## Ca2ZnN2 (I4/mmm), (110) surface, slab: large
RPBE results
DFT-RPBE adsorption energy E_ads of N: 1.38 eV

## Sr7CuBi2 (Cmc21), (110) surface
RPBE results
remark: relaxed again to a volume 8% larger than its try's
DFT-RPBE adsorption energy E_ads of N: -1.04 eV

## wurtzite-derived N2TiZn
RPBE results
DFT-RPBE adsorption energy E_ads of N: 0.93 eV

## (0001) CaCoSi2 surface (R-3m)
RPBE results
DFT-RPBE adsorption energy E_ads of N: -1.31 eV

## (110) MgMnSc4Se8 surface (F-43m)
RPBE results
DFT-RPBE adsorption energy E_ads of N: 1.24 eV

## (110) IrMnRuSn surface (F-43m)
RPBE results
DFT-RPBE adsorption energy E_ads of N: -0.21 eV
DFT-RPBE adsorption energy E_ads of O: 0.23 eV
difference in energy of adsorption (N minus O) at the GGA-RPBE level: -0.44 eV

## (110) Heusler InNi2Ti surface
RPBE results
DFT-RPBE adsorption energy E_ads of N: -1.31 eV
DFT-RPBE adsorption energy E_ads of O: -1.37 eV
difference in energy of adsorption (N minus O) at the GGA-RPBE level: 0.06 eV

## (0001) GaTc3Y2 surface (P63/mmc)
RPBE results
DFT-RPBE adsorption energy E_ads of N: -1.04 eV
DFT-RPBE adsorption energy E_ads of O: -0.88 eV
difference in energy of adsorption (N minus O) at the GGA-RPBE level: -0.16 eV

## CrNb2O3 (P4/mmm), (100) surface
RPBE results
DFT-RPBE adsorption energy E_ads of N: -1.31 eV

## (001) AlC4Ru12Zr3 surface (Cmmm)
RPBE results
DFT-RPBE adsorption energy E_ads of N: -1.13 eV

## (001) CrNb14O15 surface (Pmmm)
RPBE results
DFT-RPBE adsorption energy E_ads of N: -1.32 eV

## TiTa2WP4 (Pmm2), (001) surface
RPBE results
DFT-RPBE adsorption energy E_ads of N: -1.34 eV

## (010) CuGe4LaNiY5 surface (P2/c)
RPBE results
DFT-RPBE adsorption energy E_ads of N: -1.12 eV

## (11-20) LiNbO3-type LiO3U surface
RPBE results
DFT-RPBE adsorption energy E_ads of N: 2.67 eV

## (001) Al4Co2GaZr surface (I4/mmm), slab: large
RPBE results
DFT-RPBE adsorption energy E_ads of N: -1.24 eV

## (111) C15 Zn2Zr surface
RPBE results
DFT-RPBE adsorption energy E_ads of N: -1.60 eV